r²SCANh predicts that Ca4GeTe5 [R-3m] has an E_f of -1.54 eV per atom. HSE06+D3 gives SnSe [Pnma] an E_f of -0.51 eV per atom. In the lab, it shows a formation enthalpy of -94.1 kJ/mol (298 K). r²SCAN+D3 predicts that Be5LiNOF12 [C2] has an E_f of -2.97 eV per atom. r2SCAN meta-GGA gives BeBCN3 [P63/m] an E_f of -0.87 eV per atom.